Simulation summary

amorphous InGaZnO4 of low density (5.24 g/cm³), Ga atom (bonded to 4 O; 2.97 Å from the defect) at interstitial H (charge -1; as H on metal; nearest metals Ga at 1.5 Å, Zn at 2.7 Å, Ga at 2.8 Å, Ga at 3.0 Å and In at 3.0 Å) / HSE06 on r2SCAN geometries (remark: such values missed their lab check; a learned potential made the glass; usually not the lowest form at this charge) / quadrupole coupling C_Q of ⁷¹Ga 26.2 MHz